DFT results

Task: estimate the the study of a defect (r2SCAN+rVV10, against HSE06's band edges, with one trapped carrier's self-interaction removed) result for the Li(Zn) defect in TlZnCl3 in Pnma.
Answer: defect's formation energy in mid-gap, under the growth that favours it -0.09 eV